Computed values

Pd$_{3}$PtHg$_{4}$ in I4/mmm by r2SCAN => electrical resistivity at 300 K 5.0 micro-ohm cm